First-principles data

At the r2SCAN+rVV10 level, In5Se [C2/m] shows an elastic shear modulus of 14 GPa and a tensile modulus of 37 GPa. At the r2SCAN meta-GGA level, La4IrP2F2 [R-3m] shows an elastic shear modulus of 39 GPa and a tensile modulus of 100 GPa. According to HSE06 hybrid DFT, GaLaTe2 [P21/m] has a theoretical smallest direct gap of 1.60 eV and a theoretical band gap in the presence of spin-orbit coupling of 1.47 eV. According to HSE06+D3, ThIBr3 [C2/m] has a volume of 33.0 Å^3/atom. According to HSEsol, Al2Zn2Se5 [P21] has a formation energy from the elements of -0.93 eV per atom. According to r2SCAN meta-GGA, LaCa3H9 [P-3m1] has an ion-clamped dielectric constant (r²SCAN) of 4.61. According to r2SCAN meta-GGA, the (001) surface of Tb2Ge2O7 [P41212] has a surface energy γ of 1.17 J/m^2. According to r2SCAN+rVV10, a neutral In vacancy in CuAu-I ordered InGaAs2 [P-4m2] (In-rich) has a formation energy of 3.43 eV.